compound, system, method, remark, result
"Al-site S at the commensurate NiAl(110)/3C-SiC(111) heterointerface, Si-terminated on the SiC side", "one solute atom per 1.16 nm², with SiC strained 1.4% and -0.6% to fit a 10:14 surface-cell match at 10.9° rotation", r2SCAN, "not checked against measurements; an idealized interface, with no sites tried inside the SiC; includes a transfer of charge that parted faces wouldn't have", "bulk-to-surface segregation energy (substitutional in NiAl to the SiC fracture face, negative when the surface is preferred) -2.76 eV"
silicon substituted for nickel at the coincidence-site-lattice (CSL) interface of NiAl(110) and Ru(0001), "1 solute per 0.93 nm², 8:15 surface unit cell match, twist angle 30°, Ru strain -0.2% and -2.2%", r2SCAN, "not checked against measurements; an idealized interface, with no sites tried inside the Ru; the conductor would break within itself first", energy to move a solute from a substitutional site in bulk NiAl to the NiAl fracture surface (negative if bound) -1.41 eV
Si substituting for Al at the coincidence interface of NiAl(110) with bcc Ta(110), "1 solute per 0.70 nm², 2:3 surface unit cell match, twist angle 0°, Ta strain 0.1% and 0.1%", r2SCAN, "not checked against measurements; an idealized interface, with no sites tried inside the Ta; the conductor would break within itself first", free-surface segregation energy from a substitutional site in bulk NiAl (negative if bound) (solute on the Ta fracture surface) 1.43 eV
"Al-site P at the commensurate NiAl(110)/TaN(0001) heterointerface, with TaN in the WC structure type and Ta-terminated", "one solute atom per 1.51 nm², with TaN strained 1.5% and -0.6% to fit a 13:20 surface-cell match at 16.1° rotation", r2SCAN, "not checked against measurements; an idealized interface, with no sites tried inside the TaN; the host has moments that may be an artifact; the conductor would break within itself first", energy to move a solute from a substitutional site in bulk NiAl to the NiAl fracture surface (negative if bound) -1.14 eV